DFT results

Crystal	Symmetry	System	expt.	Method	Remark	Result
(100)-oriented tetragonal PdPtSi surface	I-4m2	10.1 Å thick	-	GGA-PBEsol	-	mean density of states in a window of roughly ±0.2 eV centred on E$_F$ 0.341 states/eV per atom
cubic lithium hydride (LiH)	Fm-3m	Co$_{Li}$, 1 of 27 replaced	-	AM05	-	total spin moment m$_s$ of the cell 2 μ_B; maximum atom-resolved spin moment 1.450 μ_B
ZnSnO3	R32	neutral O vacancy (site 1 of 2), 40-atom cell, from the pure elements	-	GGA-PBEsol	-	E$_f$ 3.3 eV
W2SSe3	Pmn21	sheet, 3 layers	-	HSE06@PBE	-	calculated electronic band gap 1.4 eV
(010)-oriented MnP-type nickel monosilicide surface	-	6.8 Å thick	NiSi (Pnma): work function 4.82 eV	GGA-PBE	-	work function φ 4.8 eV
(001)-oriented tetragonal rutile tin dioxide surface	-	8.0 Å thick	-	vdW-DF-cx	-	surface energy per unit area 2.1 J/m2
(100)-oriented tetragonal ZrLuSb surface	I4/mmm	8.5 Å thick	-	r²SCAN	-	work function φ 3.8 eV
cubic titanium (Ti)	Fm-3m	-	Ti (fcc, Fm-3m): a = 4.02 Å (film, nanostructure, nanocrystalline, initial growth stage, ion-beam sputtered); Ti (hcp, P63/mmc): density 4.507 g/cm³ (293 K)	GGA-PBEsol	-	unit-cell edge length a 4.056 Å; density 4.765 g/cm^3; nearest-neighbor distance averaged over all atoms 2.868 Å; minimum distance between any two atoms 2.868 Å
TaGe2	P6222	(0001) surface, 9.0 Å film	-	GGA-PBEsol	-	surface energy per unit area 2.1 J/m2
Si2CGe	P3m1	-	-	LDA	-	mean density of states in a window of roughly ±0.4 eV centred on E$_F$ 0.209 states/eV per atom
IrRh5	C2/m	(100) surface, 19.9 Å film	-	GGA-PBEsol	doubtful: it includes the strain energy of another functional's geometry	surface energy per unit area 2.4 J/m2
(10-10)-oriented trigonal Sn$_2$ZnPt surface	P-3m1	11.4 Å thick	-	GGA-PBE	-	mean density of states in a window of roughly ±0.2 eV centred on E$_F$ 0.467 states/eV per atom